Simulation summary

cubic YAgCuIn (space group F-43m) / PBEsol / bulk modulus: 93 GPa
hexagonal ordered Mg₀.₅Zn₀.₅Se (space group P-6m2) / LDA / bulk modulus: 63 GPa
tetragonal BaYMn₄P₄ (space group P4/mmm), at 3 GPa / HSE06 (remark: doubtful) / bulk modulus: 72 GPa
orthorhombic W₄Cr₃ReSn₄ (space group Amm2) / PET-OMat-S (machine-learned potential) / bulk modulus: 136 GPa
hexagonal BaAuSn (space group P-6m2) / PBEsol / bulk modulus: 43 GPa
tetragonal CrHg₃ (space group I4/mmm) / PBEsol (remark: not the ground state) / bulk modulus: 70 GPa
orthorhombic Sc₆Zn₄CdSi (space group Cmmm) / PET-MAD-S 1.6 (machine-learned potential) / bulk modulus: 76 GPa
rock-salt niobium carbide / MEAM (force field) / bulk modulus: 341 GPa; vs observed: bulk modulus 311 GPa (NaCl type)
monoclinic In₃Al₃S₂Te₄ (space group Cm) / MACE-MPA-0+D3(BJ) (machine-learned potential) / bulk modulus: 20 GPa
orthorhombic BaCo₃O₄ (space group Cmmm) / PET-OMat-S (machine-learned potential) / bulk modulus: 61 GPa
rhombohedral In₆AlSb₇ (space group R3) / PBEsol / bulk modulus: 43 GPa
cubic barium zirconate (space group Pm-3m) / PBEsol / bulk modulus: 163 GPa